Calculated properties

With HSE06, we obtain for monoclinic O4SeV (No. 14) a calculated bandgap of 3.46 eV.